compound  symmetry  method  net moment [μB/atom]
Ni2Sn4Te  P-3m1  r2SCAN  0.00